Computed values

W₅AlC₆ (R3̄m)
functional: GGA-PBE
crystallographic density Dx: 13.63 g/cm³
E_hull (compound itself excluded from the hull): 117 meV atom⁻¹
E_coh: 7.73 eV/atom
density of states at the Fermi level: 0.30 per eV per atom